{"formula": "rutile GeO₂ (P42/mnm) doped with Nb on 6.25% of the Ge sites (2.2×10²¹ cm⁻³)", "case": "periodic dopants in charge state q = 0, undoped lattice parameters from r2SCAN, w/o SOC", "xc": "r2SCAN", "remark": "not checked against measurements", "calculated mean energy of the majority-spin Nb d level in the gap relative to the VBM [eV]": 2.47, "calculated lower band edge of the majority-channel Nb d gap level with respect to the VBM [eV]": 2.36, "calculated top of the spin-majority Nb d states within the gap relative to the valence band maximum [eV]": 2.55, "filling of the majority-spin Nb d level in the gap [%]": 100, "localization on Nb of the majority-spin Nb d level in the gap [%]": 79}